DFT results

Calculations on Pt6Si3Ge (C2/m) with HISS yield a cell volume per atom of 15.0 Å3/atom.
With TASK, we obtain for Rb2CaCl2I2 (I4/mmm) a theoretical band gap Eg of 6.05 eV.
With PET-MAD-S 1.6 (machine-learned potential), we obtain for L12 TaIr3 (Pm-3m) (at 8 GPa) (remark: without LO-TO splitting) a highest phonon wavenumber at q = 0 (without LO–TO splitting) of 184 cm⁻¹.
With HSEsol, we obtain for BaSbAs (Amm2) (at 1.5 GPa) a theoretical band gap Eg of 0.00 eV.
With DFT-PBEsol, we obtain for Cd2Zn3O5 (R3m) a heat of formation of -1.24 eV/atom.
Calculations on Pt2AuZn3 (P4/mmm) (at 1.5 GPa) with WC yield a density of electronic states g(E) within roughly 0.2 eV on either side of the Fermi level of 0.263 states/eV per atom.
Calculations on HfW2S2Se4 (P3m1) with hybrid DFT (HSE06) yield a theoretical band gap Eg of 0.00 eV.
With rVV10, we obtain for MgSbO2F (P21/m) (+2% uniaxial strain along [001]) a cell volume per atom of 14.0 Å3/atom.
With hybrid DFT (HSE06), we obtain for Mg2InPN4 (Pmn21) a theoretical smallest direct gap of 3.240 eV.
With DFT (LDA), we obtain for BeZn3Se3Te (P3m1) (remark: doubtful: it includes the strain energy of another functional's geometry) a heat of formation of -0.54 eV/atom.
With r2SCAN+D3(BJ), we obtain for AsSeCl (P3m1) an effective mass of electrons of 0.30 m₀.
Calculations on Ni2RhAl (P4/mmm) with r2SCAN-L yield a density of electronic states g(E) within roughly 0.2 eV on either side of the Fermi level of 0.868 states/eV per atom, a mean Fermi speed of 3.231 10⁵ m/s, a spin polarisation of the electronic states near the Fermi level of -11.63 % and a largest atomic spin magnetic moment of 0.406 μB.